Computed values

rhombohedral Y4Ir2Cu in R-3m, #166; DFT-r2SCAN; average QTAIM charge of Y 1.56 e; average QTAIM charge of Ir -2.64 e; average QTAIM charge of Cu -0.96 e
Er2Mo3O10(SeO3)2·H2O in P21/m; DFT-r2SCAN; average QTAIM charge of Er 2.33 e; average QTAIM charge of Mo 2.83 e; average QTAIM charge of H 0.63 e; average QTAIM charge of Se 2.13 e; average QTAIM charge of O -1.10 e
hexagonal ZrRuGa in P-62m, #189; DFT-r2SCAN; average QTAIM charge of Zr 1.54 e; average QTAIM charge of Ru -1.40 e; average QTAIM charge of Ga -0.14 e
monoclinic BaAgInTe3 in P2_1/m, #11; r2SCAN+rVV10; average QTAIM charge of Ag 0.14 e; average QTAIM charge of Ba 1.41 e; average QTAIM charge of In 0.83 e; average QTAIM charge of Te -0.80 e
SrCuZnF6 in C2; r2SCAN+U; average QTAIM charge of Sr 1.76 e; average QTAIM charge of Cu 1.45 e; average QTAIM charge of Zn 1.51 e; average QTAIM charge of F -0.79 e
monoclinic CuAg6 in C2/m, #12; DFT-r2SCAN; average QTAIM charge of Cu 0.11 e; average QTAIM charge of Ag -0.02 e
orthorhombic La2Al4O9 in Pbam, #55; DFT-r2SCAN; average QTAIM charge of La 2.15 e; average QTAIM charge of Al 2.58 e; average QTAIM charge of O -1.62 e
monoclinic Cu2Au3Ga2 in C2/m, #12; DFT-r2SCAN; average QTAIM charge of Cu 0.11 e; average QTAIM charge of Au -0.41 e; average QTAIM charge of Ga 0.51 e
tetragonal Sr2CaAsCl3 in P4/mmm, #123; r2SCAN+rVV10; average QTAIM charge of Sr 1.52 e; average QTAIM charge of Ca 1.53 e; average QTAIM charge of As -2.01 e; average QTAIM charge of Cl -0.85 e
monoclinic Ba2SrMoO6 in C2/m, #12; DFT-r2SCAN; average QTAIM charge of Ba 1.60 e; average QTAIM charge of Sr 1.58 e; average QTAIM charge of Mo 2.89 e; average QTAIM charge of O -1.28 e
tetragonal TiNbZn in P4/nmm, #129; DFT-r2SCAN; average QTAIM charge of Ti 0.90 e; average QTAIM charge of Nb -0.31 e; average QTAIM charge of Zn -0.59 e
tetragonal CrZrSbO6 in P4_2nm, #102; r2SCAN+U; average QTAIM charge of Cr 1.94 e; average QTAIM charge of Zr 2.73 e; average QTAIM charge of Sb 3.10 e; average QTAIM charge of O -1.29 e
hexagonal ZrCuP in P-6m2, #187; DFT-r2SCAN; average QTAIM charge of Zr 1.64 e; average QTAIM charge of Cu -0.41 e; average QTAIM charge of P -1.22 e
trigonal SrPdCr2O8 in P-3, #147; DFT-r2SCAN; average QTAIM charge of Sr 1.71 e; average QTAIM charge of Pd 1.33 e; average QTAIM charge of Cr 2.17 e; average QTAIM charge of O -0.92 e
trigonal FrV2SbO8 in P-3, #147; DFT-r2SCAN; average QTAIM charge of Fr 0.94 e; average QTAIM charge of V 2.29 e; average QTAIM charge of Sb 3.20 e; average QTAIM charge of O -1.09 e
tetragonal V5CrAl2 in I4/mmm, #139; DFT-r2SCAN; average QTAIM charge of V 0.21 e; average QTAIM charge of Cr -0.51 e; average QTAIM charge of Al -0.28 e
Mg2PaPuO8 in Cmmm; DFT-r2SCAN; average QTAIM charge of Mg 1.78 e; average QTAIM charge of Pa 2.97 e; average QTAIM charge of Pu 2.78 e; average QTAIM charge of O -1.16 e
tetragonal ZrNiPdAl5 in I4mm, #107; DFT-r2SCAN; average QTAIM charge of Zr 0.85 e; average QTAIM charge of Ni -1.73 e; average QTAIM charge of Pd -2.62 e; average QTAIM charge of Al 0.70 e
tetragonal Mn4CoRu3 in P4/mmm, #123; DFT-r2SCAN; average QTAIM charge of Mn 0.63 e; average QTAIM charge of Co -0.45 e; average QTAIM charge of Ru -0.69 e
monoclinic Rb2RaO2 in P2_1/c, #14; r2SCAN+rVV10; average QTAIM charge of Rb 0.77 e; average QTAIM charge of Ra 1.44 e; average QTAIM charge of O -1.49 e
monoclinic MgZn2TeO6 in C2/c, #15; DFT-r2SCAN; average QTAIM charge of Mg 1.77 e; average QTAIM charge of Zn 1.35 e; average QTAIM charge of Te 3.40 e; average QTAIM charge of O -1.31 e
triclinic C16H20Cl2FeMnN6O2 in P-1, #2; r2SCAN+rVV10; average QTAIM charge of Mn 1.51 e; average QTAIM charge of Fe 0.81 e; average QTAIM charge of C 0.22 e; average QTAIM charge of O -1.26 e; average QTAIM charge of N -1.00 e; average QTAIM charge of H 0.21 e
orthorhombic Y2Cu2Al in Immm, #71; DFT-r2SCAN; average QTAIM charge of Y 1.52 e; average QTAIM charge of Cu -1.50 e; average QTAIM charge of Al -0.05 e
KInPaCl6 in P-31c; r2SCAN+rVV10; average QTAIM charge of K 0.87 e; average QTAIM charge of In 0.85 e; average QTAIM charge of Pa 2.49 e; average QTAIM charge of Cl -0.70 e
tetragonal HfGeTe in P4/nmm, #129; DFT-r2SCAN; average QTAIM charge of Hf 1.67 e; average QTAIM charge of Ge -0.68 e; average QTAIM charge of Te -0.98 e
tetragonal Pt6InSn in P4/mmm, #123; DFT-r2SCAN; average QTAIM charge of Pt -0.40 e; average QTAIM charge of In 1.13 e; average QTAIM charge of Sn 1.25 e
C10H6F3LiN6 in P-1; r2SCAN+rVV10; average QTAIM charge of Li 0.90 e; average QTAIM charge of C 0.83 e; average QTAIM charge of N -1.31 e; average QTAIM charge of H 0.11 e; average QTAIM charge of F -0.68 e
orthorhombic AgGa6Al3 in Cmc2_1, #36; DFT-r2SCAN; average QTAIM charge of Ag -0.56 e; average QTAIM charge of Ga -0.39 e; average QTAIM charge of Al 0.97 e
tetragonal Cr3GeN in P-42_1m, #113; DFT-r2SCAN; average QTAIM charge of Cr 0.91 e; average QTAIM charge of Ge -1.02 e; average QTAIM charge of N -1.70 e
Fr2SiAs2 in Ibam; r2SCAN+rVV10; average QTAIM charge of Fr 0.74 e; average QTAIM charge of Si 1.03 e; average QTAIM charge of As -1.25 e
tetragonal TiCuGaSi in P4/nmm, #129; DFT-r2SCAN; average QTAIM charge of Ti 1.31 e; average QTAIM charge of Cu -0.31 e; average QTAIM charge of Ga -0.32 e; average QTAIM charge of Si -0.68 e
tetragonal CsNa2PS4 in I-42m, #121; r2SCAN+rVV10; average QTAIM charge of Cs 0.79 e; average QTAIM charge of Na 0.86 e; average QTAIM charge of P 1.61 e; average QTAIM charge of S -1.03 e